Computed values

compound, space group, theory, remark, result
EuAg₄Sb₂, "R3̄m, no. 166", r²SCAN, -, real part of the dielectric function at 633 nm 11; imaginary part of the dielectric constant at a wavelength of 633 nm 21
AgSn4Se5, I4/m, r2SCAN+rVV10, -, average Ag Bader charge 0.39 e; average Sn Bader charge 0.96 e; average Se Bader charge -0.85 e
RbAl₃P₆O₂₀, "C222₁, no. 20", r²SCAN, -, pressure coefficient of the band gap dE_g/dP 75.0 meV/GPa; calculated derivative of the band gap with respect to ln V -4.61 eV; calculated dE_g^dir/d ln V -4.03 eV; hydrostatic bulk modulus 61.4 GPa
Pd₄AlSn, "Pnma, no. 62", r²SCAN, -, average Pd Bader charge -0.65 e; average Al Bader charge 1.90 e; average Sn Bader charge 0.70 e
BaAgNpO₅, "C2/c, no. 15", HSE, -, calculated bandgap 2.4 eV
C7H10I2N2OSe, P-1, r2SCAN+rVV10, -, minimum H–N interatomic distance 1.02 Å; minimum C–H interatomic distance 1.08 Å; minimum C–O interatomic distance 1.23 Å; minimum C–N interatomic distance 1.34 Å; minimum C–C interatomic distance 1.36 Å; minimum C–Se interatomic distance 1.87 Å
KTl2F8, C2/m, r²SCAN, -, magnetization 0.076 T
C₁₇H₁₅ClO₂, "P2₁, no. 4", r2SCAN+rVV10, -, C 2p electron count per atom (filled states) 2.8; band center ε_2p − E_VBM of occupied C states -5.17 eV; H 1s electron count per atom (filled states) 0.7; band center ε_1s − E_VBM of occupied H states -5.96 eV; O 2p electron count per atom (filled states) 4.5; band center ε_2p − E_VBM of occupied O states -4.02 eV
Hf2PdPt, Pmn21, r²SCAN, -, V_zz at the Pd nucleus 10.3 ×10²¹ V/m²; asymmetry parameter of the electric field gradient at Pd 0.14; magnitude of e²qQ/h at the Pd site 165 MHz; highest zero-field quadrupole resonance frequency of the Pd nuclei 49.2 MHz
CuSbSe₂, "Pm, no. 6", r2SCAN+rVV10, -, minimum Cu–Se interatomic distance 2.34 Å; minimum Sb–Se interatomic distance 2.54 Å
RaCu2S2, I4/mmm, r²SCAN, -, valence-band separation E_v1 − E_v2 0.00 eV
rock-salt BaPo, -, r2SCAN+rVV10 shifted to the HSE06 gap, -, optical absorption coefficient for vertical transitions at a wavelength of 589 nm 0.00 per μm; photovoltaic efficiency limit of a 0.5 μm film from direct optical transitions 9.1 %
KCu(CO₃)F, "Pmc2₁, no. 26", r2SCAN+U, -, maximum local spin magnetic moment μ_spin within a sphere 0.72 Bohr magnetons; energy of the lowest competing magnetic order relative to the lowest altermagnetic order -36 meV per magnetic atom
TiCuGa, "P6̄m2, no. 187", r²SCAN, -, "L* value 75; CIELAB red-green coordinate a* 1; CIELAB b* (+ yellow, − blue) 3; C* 3"
La₅RhSb₂, "Pnma, no. 62", r2SCAN+rVV10, -, density of states at the Fermi level with spin-orbit coupling 0.79 per eV per atom
MnPaP₂N₆, "C2/c, no. 15", r²SCAN, -, P 3p electron count per atom (filled states) 1.3; band center ε_3p − E_VBM of occupied P states -7.34 eV; N 2p electron count per atom (filled states) 4.2; band center ε_2p − E_VBM of occupied N states -4.34 eV
MoFe4Pt5, P4/mmm, r²SCAN, -, magnetic moment per atom 0.0 μB per atom
C₉H₁₂N₄O₂S, "C2/m, no. 12", r2SCAN+rVV10, -, V_zz at the S nucleus 20.1 ×10²¹ V/m²; asymmetry parameter of the electric field gradient at S 0.97; magnitude of e²qQ/h at the S site 33.7 MHz; highest zero-field quadrupole resonance frequency of the S nuclei 19.3 MHz
Ta₅CuS, "F4̄3m, no. 216", r²SCAN, -, minimum Ta–S interatomic distance 2.42 Å; minimum Ta–Cu interatomic distance 2.65 Å; minimum Ta–Ta interatomic distance 2.84 Å
CsHgRuCl₆, "P312, no. 149", r2SCAN+rVV10, -, splitting between the top valence band and the next same-spin band 0.06 eV
La₅InAl₅, "P6̄m2, no. 187", r²SCAN, -, maximum ρλ over the transport axes 32.1 ×10⁻¹⁶ Ω m²
Li₄MnFeO₆, "C2, no. 5", r2SCAN+U, -, V_zz at the Mn nucleus -2.77 ×10²¹ V/m²; asymmetry parameter of the electric field gradient at Mn 0.09; magnitude of e²qQ/h at the Mn site 22.1 MHz; highest zero-field quadrupole resonance frequency of the Mn nuclei 6.61 MHz; V_zz at the Fe nucleus 3.53 ×10²¹ V/m²; asymmetry parameter of the electric field gradient at Fe 0.04
Na2DySbTe4, P2/m, r2SCAN+rVV10, -, m*_DOS (electrons) 0.29 m₀; N_C (300 K) 4e+18 cm⁻³; gap to the next-higher conduction band 0.72 eV; effective mass of holes 0.35 m₀; valence-band density-of-states effective mass 0.45 m₀; valence band effective density of states N_v at 300 K 7.5e+18 cm⁻³
ordered Hf₂.₅Zr₁.₅N, "Ibam, no. 72", r²SCAN, -, V_zz at the N nucleus -0.24 ×10²¹ V/m²; asymmetry parameter of the electric field gradient at N 0.17; magnitude of e²qQ/h at the N site 0.119 MHz; highest zero-field quadrupole resonance frequency of the N nuclei 0.094 MHz
Hf₅Co₂Pt, "I4/mcm, no. 140", r²SCAN, -, minimum Co–Co interatomic distance 2.48 Å; minimum Hf–Co interatomic distance 2.57 Å; minimum Hf–Pt interatomic distance 2.83 Å
C₁₂H₉ClMnN₈, "P1̄, no. 2", r2SCAN+rVV10, -, calculated minimum direct band gap 0.72 eV
Cr₂RuC, "R3m, no. 160", r²SCAN, -, elastic constant C11 452 GPa; elastic constant C12 117 GPa; elastic constant C13 115 GPa; elastic constant C33 433 GPa; elastic constant C44 109 GPa; elastic constant C14 -8.0 GPa
Sc₂TiSnC, "P4/mmm, no. 123", r²SCAN, -, "plasma energy ħω_p 2.74 eV; root mean square (RMS) electron velocity on the Fermi surface 3.16 ×10⁵ m/s; ρλ 21.4 ×10⁻¹⁶ Ω m²; ω_p,min 2.45 eV; plasma frequency along the direction where it is highest 3.24 eV; product of resistivity and electron mean free path along the most favourable axis 15.4 ×10⁻¹⁶ Ω m²"
Ba₅InAl₅, "P6̄m2, no. 187", r²SCAN, "metallic, and in good metals electrons carry most of the heat", bulk-to-shear modulus ratio 1.61; longitudinal sound velocity 3.49 km/s; transverse sound velocity 2.04 km/s; Debye sound velocity v_D 2.26 km/s; θ_D 210 K; minimal lattice thermal conductivity (k_min) 0.41 W/m-K
Y₃In₂Al₄, "C2/m, no. 12", r²SCAN, -, "L* value 78; CIELAB red-green coordinate a* -1; CIELAB b* (+ yellow, − blue) -2; C* 3"
IO₂F, "P2₁2₁2₁, no. 19", r2SCAN+rVV10, -, elastic constant C11 38.9 GPa; elastic constant C12 26.4 GPa; elastic constant C13 10.5 GPa; elastic constant C22 60.0 GPa; elastic constant C23 15.8 GPa; elastic constant C33 59.4 GPa
SrCd₂Sb₂, "P3̄m1, no. 164", r2SCAN+rVV10, -, elastic shear modulus 21.3 GPa; elastic modulus 55.0 GPa; Poisson's ratio σ 0.29; mass density 6.11 g cm⁻³; hydrostatic bulk modulus 44.2 GPa; universal anisotropy index A^U 0.53